First-principles data

formula & symmetry & system & theory & remark & result \\
\hline
fluorine solute at the Σ5 (310)[001] coincidence-site-lattice symmetric tilt boundary in bcc tungsten & - & areal solute density 1/0.79 nm⁻² & r2SCAN & not checked against measurements & ΔE_seg,FS from substitutional bulk W, minimum-energy site on either fracture surface, negative if bound -7.17 eV \\
gaseous Pt(CH3)2(NH2)2 & - & - & ωB97X-D3(BJ) & - & dipole moment μ 1.16 D \\
amorphous InGaZnO4 (cooled at 3 K/ps) & - & In atom (bonded to 6 O; 2.83 Å from the defect) at an O vacancy holding two H (charge +2; as one H on metal and a hydroxyl; the missing O was bonded to 1 In, 1 Ga and 2 Zn; nearest metals Ga at 1.9 Å, Zn at 2.1 Å, Zn at 2.5 Å, In at 2.6 Å and Ga at 3.5 Å) & HSE06 on r2SCAN geometries & such values missed their lab check, which had only other elements; a learned potential made the glass; includes a lasting rearrangement of the glass & indium-115 quadrupolar coupling C_Q 105 MHz \\
Al4Ca & I4/mmm & Al on Ca's site paired with one Ca vacancy & r2SCAN & not checked against measurements & pairing energy (positive means attraction) for Ca vacancy and Al on Ca's site -0.01 eV \\
the gas-phase dissociation ZrClI → ZrCl + I & - & - & r2SCAN-D4//ωB97X-D3(BJ) & not checked against measurements; a ground state's spin is unsure & energy required to break the bond at T = 0 K 3.83 eV \\
C on Sn's site in free-standing monolayer 1T-SnS2 & - & - & rev-vdW-DF2 & such values missed their lab check & (0/−1) CTL above the VBM 1.86 eV; (0/−1) CTL below the CBM -0.37 eV; ε(0/-1) vs. vacuum -5.09 eV; (−1/−2) CTL above the VBM 2.16 eV; (−1/−2) CTL below the CBM -0.67 eV; ε(-1/-2) vs. vacuum -4.79 eV \\
AlN in the flat-layer P6_3/mmc-type hexagonal structure (planarity imposed), 8.33% of cation sites occupied by Lu & - & Al44Lu4N48 SQS supercell, one configuration, coherent with wurtzite (0001) at -3% biaxial strain & r2SCAN+rVV10 & the same calculation in HSE06 missed its lab check & computed electronic band gap (counting any defect levels) 3.5 eV \\
step c-[CH(SiCl3)CHCHCHCH](ad) → c-[CH(SiCl2)CHCHCHCH](ad) + Cl(ad) on the Si-terminated (112) facet of tetragonal-phase MoSi2 & - & - & RPBE//rev-vdW-DF2 & - & intrinsic activation energy of the surface step, from the adsorbed reactant 1.53 eV; TS energy vs. gas-phase reactant 0.94 eV \\
a-In–Ga–Zn–O with cation ratio In:Ga:Zn = 2:2:1 & - & 28 Ga atoms, sample 8, generated by quenching, no defect introduced & HSE06 on r2SCAN geometries & such values missed their lab check; a learned potential made the glass & mean absolute ⁷¹Ga NQCC (C_Q) over all Ga nuclei 15.5 MHz; mean absolute ⁷¹Ga quadrupolar coupling constant C_Q over the 25 sites coordinated by 4 O atoms 15.6 MHz \\
T-phase (P42/nmc) Hf0.5Zr0.5O2 (100) film with 3 layers of metal ions and vacuum on both sides & - & Miller indices referred to a 3.6 × 3.6 × 5.2 Å cell, alternating Hf and Zr planes, clean surface & r2SCAN+rVV10 & not checked against measurements; the film left that phase as it relaxed, and what it became depends on the search & effective co-ordination number of cation layer 1, counting inwards from the face whose vacuum level is higher 5.1; effective co-ordination number of cation layer 2, counting inwards from the face whose vacuum level is higher 5.8; effective co-ordination number of cation layer 3, counting inwards from the face whose vacuum level is higher 5.0 \\
GaTe (monolayer, free-standing), defect: V_Ga & - & - & HSE06 & a further charge may be stable & q at EF = E_VBM + Eg/2 -1 e; highest thermodynamically stable charge state 1 e; lowest accessible stable charge state q -1 e \\
Mo(110) with one threefold-site O atom per two top-layer Mo atoms (2×1 periodicity) & - & surface Mo atom (bonded to O and 10 Mo, and to C of the adsorbate; 1.0 Å below the adsorbate-free surface's top heavy atom) beside reacted AlEt3 (split into C4H10Al (on O) and C2H5 (on Mo)), 0.89 nm⁻² coverage & RPBE ΔSCF on r2SCAN+rVV10 geometries & its lab check passed, but had no case like this; other products may be lower & Mo 3d5/2 core-level binding energy relative to EF (calibrated against one experimental peak) 228.13 eV; Mo 3d5/2 chemical shift referenced to the substrate's own Mo 3d5/2 line 0.23 eV \\